Simulation summary

According to r2SCAN, Pd3Cu5 (space group Cmmm) has a density of electronic states g(E) within roughly 0.4 eV on either side of the Fermi level of 0.448 states/eV per atom. At the LDA level, aluminum on the germanium site (site 5 of 5) in Ge5Si (space group P-1) (substituted fraction x = 1/20) shows a substitution energy E_sub of 0.44 eV.